First-principles data

1. CaZrPb₂Si₂ (Imm2, orthorhombic): PET-OMat-S (machine-learned potential) lowest zone-center optical phonon frequency (negative if imaginary) -31.38 cm⁻¹
2. TaSiAs (P4/nmm, tetragonal): DFT-PBEsol lowest zone-center optical phonon frequency (negative if imaginary) 93.56 cm⁻¹
3. WMo₂Si₆ (C222, orthorhombic): PET-OMAD-S (machine-learned potential) lowest zone-center optical phonon frequency (negative if imaginary) 159.9 cm⁻¹
4. HgZnSeTe (P3m1), -1.5% biaxial strain in the (11-20) plane: Stillinger-Weber (force field) lowest zone-center optical phonon frequency (negative if imaginary) 56.10 cm⁻¹
5. RuAl₂B₆ (R3̄m, rhombohedral): MACE-MPA-0 (machine-learned potential) lowest zone-center optical phonon frequency (negative if imaginary) -80.80 cm⁻¹
6. ordered W₀.₅Mo₀.₅Se₂ (P6̄m2, hexagonal): GFN1-xTB (tight binding) lowest zone-center optical phonon frequency (negative if imaginary) 20.22 cm⁻¹
7. In₂AlAs₂Sb (Imm2, orthorhombic): AM05 lowest zone-center optical phonon frequency (negative if imaginary) 46.68 cm⁻¹
8. Be₂Cd₂HgSe₅ (P3m1, trigonal): PET-MAD-S 1.6 (machine-learned potential) lowest zone-center optical phonon frequency (negative if imaginary) 13.30 cm⁻¹
9. SrCaPCl (P4/mmm, tetragonal): PET-MAD-S 1.6 (machine-learned potential) lowest zone-center optical phonon frequency (negative if imaginary) 72.49 cm⁻¹
10. GeZrO₄ (R3̄m, rhombohedral): MACE-MPA-0+D3(BJ) (machine-learned potential) (remark: doubtful: it relaxed to a cell whose proportions differ from the given one's by over 8%) lowest zone-center optical phonon frequency (negative if imaginary) -106.5 cm⁻¹
11. NaNbSe₂ (P6₃/mmc, hexagonal): vdW-DF-cx lowest zone-center optical phonon frequency (negative if imaginary) 39.48 cm⁻¹
12. CdPbS₂ (P4̄m2, tetragonal): DFT-PBE lowest zone-center optical phonon frequency (negative if imaginary) 41.93 cm⁻¹